Calculated properties

At the DFT-PBEsol level, MgCuZn2O4 (No. 121) (at 4 GPa) shows a magnetic moment of 0.12 μB/atom.
At the MACE-MPA-0 (machine-learned potential) level, CuCdZn2O4 (P3m1) shows a volume of 13.3 Å³/atom.
At the LAK level, CoNiSe3 (No. 148) shows a density of states within about 0.2 eV of the Fermi level of 0.711 states/eV per atom.
At the DFT-PBEsol level, Sr3Ru2O7 (I4/mmm) (-2.4% biaxial strain in the (001) plane, other dimensions held) shows a magnetic moment of 0.13 μB/atom.
At the WC level, BaVO2H (No. 123) (remark: doubtful: it includes the strain energy of another functional's geometry) shows a formation energy of -2.00 eV/atom.
At the DFT-PBEsol level, FeCo2PtN (No. 123) shows a volume of 10.7 Å³/atom.
According to DFT (LDA), W2FePt9 (No. 123) has a formation energy of -0.15 eV/atom.
At the DFT-PBEsol level, Y3Ga2PbGe (Cm) shows a density of states within about 0.2 eV of the Fermi level of 0.609 states/eV per atom.
At the PET-OMAD-S (machine-learned potential) level, Ba2CuP2 (Cmc21) shows a volume of 28.3 Å³/atom.
At the hybrid DFT (HSE06) level, CsCl-type BaS (at 6 GPa) shows a lattice constant a of 3.696 Å, a density of 5.572 g/cm³, a mean distance to the nearest neighbour of 3.201 Å, a shortest distance from S to its first shell of neighbours of 3.201 Å, a longest distance from S to its first shell of neighbours of 3.201 Å and a change in volume of -9.459 %. When BaS (cubic, Fm-3m) at ambient pressure is measured, the density is 4.3 g/cm³ (293 K).
According to hybrid DFT (HSE06), Pt8CuAg (P4/m) has a density of states within about 0.2 eV of the Fermi level of 0.745 states/eV per atom.
At the optPBE-vdW level, TaAs (No. 109) (+2% uniaxial strain along [100], other dimensions held) shows an energy relative to the unstrained cell of 5.504 meV/atom and a uniaxial stress, positive in tension of 4.965 GPa.
According to r2SCAN0, Cu2In2Se2TeS (No. 1) has a computed band gap of 1.70 eV.
According to hybrid DFT (HSE06), BeAs2 (No. 15) (at 4 GPa) (remark: doubtful) has an electron effective mass of 0.37 m_e.
At the r2SCAN+rVV10 level, C7H8S (P21) (at 4 GPa) shows a volume of 8.4 Å³/atom.
According to PET-OMat-S+D3(BJ) (machine-learned potential), SeBr3 (No. 8) (at 2 GPa) has a volume of 27.6 Å³/atom.